Calculated properties

La$_{2}$Cu$_{3}$Zn$_{6}$ (space group P$\bar{6}$2m, no. 189) by DFT-r2SCAN -> perceptual lightness L* 84, a* 0.00, b* 5, chroma C* 5
LiAu6In (space group P-6m2) by DFT-r2SCAN -> perceptual lightness L* 89, a* 0.00, b* 18, chroma C* 18
Zr$_{8}$Zn (space group I4/mmm, no. 139) by DFT-r2SCAN -> perceptual lightness L* 79, a* 6, b* 1, chroma C* 6
Sc$_{2}$HfAl$_{9}$ (space group P4/mmm, no. 123) by DFT-r2SCAN -> perceptual lightness L* 80, a* -3, b* -1, chroma C* 3